DFT results

Crystal; Symmetry; Case; Theory; Remark; Ideal shear strength (first maximum of the true stress) [GPa]
gallium antimonide GaSb; F-43m; pure shear stress on the (111) plane in the [-1-12] direction; RPBE; the same calculation in r2SCAN missed its lab check; 5.18